Calculated properties

At the r2SCAN+rVV10 level, the ligand transfer F* + SiCl2(CH3)2 → Cl* + SiFCl(CH3)2, which hands Cl to a top Si atom (originally bonded to 3 N and 1 F) on β-Si3N4(0001) with 6.0 F and 6.0 NH per nm² (1.50 nm² cell) shows a q_Bader(F, reacting atom) at the TS of -0.92 e and a q_Bader(Cl, reacting atom) at the TS of -0.73 e.